free-standing rutile (P42/mnm) TiO₂(001) slab with 10 cation layers, 2×2 cell, with 12 H2O taken up on each face per 84 Å² cell by r²SCAN on r²SCAN+rVV10 geometries (remark: not checked against measurements; some molecules are loosely bound and turn easily; sensitive to the arrangement of H) → abs(E_vac(top face) − E_vac(bottom face)) 0.03 eV
substitutional tungsten on the indium site with additional hydrogen in the vicinity of the amorphous Al₂O₃/bixbyite In₂O₃(001) interface, 6.6 Å into the bixbyite In2O3 from interface 1 by HSE06 (remark: one site in one model; the passivant doesn't stay bonded at the defect; an unsure charge correction; not checked against measurements) → binding energy (positive if bound) relative to interstitial H 7.3 Å into the bixbyite In2O3 (Fermi level at the VBM of bixbyite In2O3) -0.28 eV, binding energy (positive if bound) relative to interstitial H 7.3 Å into the bixbyite In2O3 (Fermi level at mid-gap of bixbyite In2O3) -0.28 eV
bare Co(0001) surface, surface Co atom (bonded to 9 Co, and to C of the adsorbate; level with the adsorbate-free surface's top heavy atom; one of 6 alike) beside reacted Mo(CO)6 (split into C5MoO5 (on Co) and CO (on Co)), coverage 1.19 per nm² by r²SCAN+rVV10 (remark: other products may be lower) → d_min(Co–Co) 2.40 Å, Co-Co bond length (max) 2.51 Å, Co–C bond length to the adsorbate 2.02 Å
free-standing (110) film of 16 cation layers cut from zinc blende (F-43m) AlN, indexed on a 4.4 × 4.4 × 4.4 Å cell, bare by r²SCAN+rVV10 (remark: this method missed its lab check) → surface relaxation of the metal-layer spacing d_1,2 compared with the bulk crystal (first layer outermost, mean of both surfaces) -15.5 %, surface relaxation of the metal-layer spacing d_2,3 compared with the bulk crystal (first layer outermost, mean of both surfaces) 3.9 %, surface relaxation of the metal-layer spacing d_3,4 compared with the bulk crystal (first layer outermost, mean of both surfaces) -1.0 %, surface relaxation of the metal-layer spacing d_4,5 compared with the bulk crystal (first layer outermost, mean of both surfaces) 0.4 %, surface relaxation of the metal-layer spacing d_5,6 compared with the bulk crystal (first layer outermost, mean of both surfaces) -0.1 %, surface relaxation of the metal-layer spacing d_6,7 compared with the bulk crystal (first layer outermost, mean of both surfaces) 0.0 %
W adatom on a freestanding 2H-MoS₂ monolayer by r²SCAN+rVV10 → q at EF = E_VBM + Eg/2 0.00 e
Al(N(CH3)2)I2 adsorbed on Al-terminated γ-TiAl(110) by detailed balance with unit sticking on RPBE//rev-vdW-DF2 (remark: the same calculation in rev-vdW-DF2 missed its lab check on binding energies; some starts fell apart, so it may be short-lived) → log10 k_des(200 °C) in s⁻¹ 5.3, log10 k_des(300 °C) in s⁻¹ 7.6, log10 k_des(400 °C) in s⁻¹ 9.2
amorphous Al2O3 with 7.2 OH per nm², reaction O-H* + HfCl4 → O-HfCl3* + HCl at a full inhibitor layer of ethanol (bound by EtOH + OH* → C2H5O* + H2O; 5.4 per nm²), less one molecule per cell,, 1.11 nm² cell, gas at 10 Pa by transition-state theory on HSE06-D3(BJ)//r²SCAN+rVV10 (remark: not checked against measurements; one patch of a glass that a learned potential made; the slab has a lower form; with estimated vibrations) → log10 of the site-normalized net reaction rate in s⁻¹ at 150 °C, with competing channels neglected 2.2, log10 of the site-normalized net reaction rate in s⁻¹ at 250 °C, with competing channels neglected 3.9, log10 of the site-normalized net reaction rate in s⁻¹ at 350 °C, with competing channels neglected 4.0
MoCl5 adsorbed on Mo(111) by optB88-vdW//rev-vdW-DF2 (remark: the same calculation in rev-vdW-DF2 missed its lab check; some starts fell apart, so it may be short-lived) → E_ads (negative if bound) -6.86 eV, formation energy relative to Mo(s), HCl(g) and H₂(g) -7.88 eV
layered hexagonal AlN alloyed with Y (16.7% of the cation sublattice), flat layers imposed, clamped to the wurtzite phase's (0001) plane at -2% biaxial strain, one quasi-random Al40Y8N48 cell by LDA (remark: not checked against measurements) → lattice parameter a 3.142 Å, unit-cell parameter c 4.751 Å
gaseous GaH2(AsH3), name: (arsine)dihydridogallium by B2GP-PLYP-D3(BJ)//ωB97X-D3(BJ) (remark: not checked against measurements) → VIE 6.76 eV, first adiabatic ionization energy 5.88 eV, electron affinity (vertical) 0.50 eV, adiabatic electron affinity 1.02 eV, anion VDE 1.41 eV
non-crystalline In–Ga–Zn oxide with [In]:[Ga]:[Zn] = 1:1:4, In atom (bonded to 6 O; 3.61 Å from the defect) at interstitial H (charge -1; as H on metal; nearest metals In at 1.8 Å, In at 2.0 Å, Zn at 3.0 Å, Zn at 3.0 Å and Zn at 3.2 Å) by r2SCAN (remark: such values missed their lab check, which had only other elements; a learned potential made the glass; usually not the lowest form at this charge; includes a lasting rearrangement of the glass) → C_Q(¹¹⁵In) 263 MHz, asymmetry parameter η of the electric field gradient tensor 0.16
(SiH₃)₂O → SiH₃ + SiH₃O (gas phase) by ωB97M-V//ωB97X-D3(BJ) (remark: not checked against measurements) → energy required to break the bond at T = 0 K 5.48 eV
H_i in a-In-Ga-Zn-O (In:Ga:Zn = 1:1:2), 162-atom sample no. 1 by HSE06 (remark: a learned potential made the glass; not checked against measurements; the RPA puts such levels lower in energy) → charge transition level ε(+1/-1) below the CBM using the lowest-energy site of each charge state (-1 state restricted to the hydride) -0.83 eV, energy separation EC − ET for the +1/-1 transition between the lowest-energy sites of the two charge states -0.47 eV
cubic Y2O3 in Ia-3, As on O's site, with the pure elements as reservoirs by HSE06 (remark: not checked against measurements) → formation energy ΔEf with the Fermi level at the center of the bandgap 7.07 eV, lowest-formation-energy charge state at midgap 1 e, defect formation energy at the valence band maximum (q = +3) 0.01 eV, defect formation energy at the valence band maximum (q = +1) 4.25 eV, defect formation energy at the valence band maximum (q = -1) 11.17 eV
clean 2×1 two-atomic-layer Ge film on Si(001), reaction Ge2H6(g) → GeH3* + GeH3* (dissociative adsorption; the two halves go to facing atoms of two dimer rows) at whichever two nearby dimer atoms give the lowest path (bare Ge and bare Ge), 2.36 nm² cell by transition-state theory on RPBE//r²SCAN+rVV10 (remark: r2SCAN+rVV10 missed its lab check on barriers) → log10 r (r in s⁻¹ per free site), from the gas phase at 1 Torr and 400 °C -7.1, log10 r (r in s⁻¹ per free site), from the gas phase at 1 Torr and 600 °C -5.1, log10 r (r in s⁻¹ per free site), from the gas phase at 1 Torr and 800 °C -3.8, log10 r (r in s⁻¹ per free site), from the gas phase at 1 Torr and 1000 °C -2.9
polar orthorhombic (Pca21) Hf0.5Zr0.5O2 with Sc on 6.25% of the cation sites and compensating vacancies on 1.56% of the O sites, (001) film at +2% biaxial strain, one quasi-random Hf15Zr15Sc2O63 cell by r²SCAN+rVV10 → effective CN of O 3.4, mean bond length at O sites 2.147 Å